transition-state theory on rev-vdW-DF2//r²SCAN+rVV10 run on non-crystalline HfO2 with 6.7 surface OH groups per square nanometer, reaction [C6H6N]* + Hf(OiPr)4 → OiPr* + [C6H6N]Hf(OiPr)3 (Hf(OiPr)4 = tetraisopropoxohafnium) at a full inhibitor layer of aniline (bound by aniline + OH* → C6H6N* + H2O; 4.2 per nm²), less one molecule per cell,, lateral cell area 1.19 nm², under 10 Pa of gas (remark: not checked against measurements; from a constrained structure, not a true saddle; in the adsorbed product the ligand only bridges to the surface; one patch of a glass that a learned potential made; with estimated vibrations) finished: base-10 logarithm of the reverse rate coefficient in s⁻¹ at 250 °C = 10.3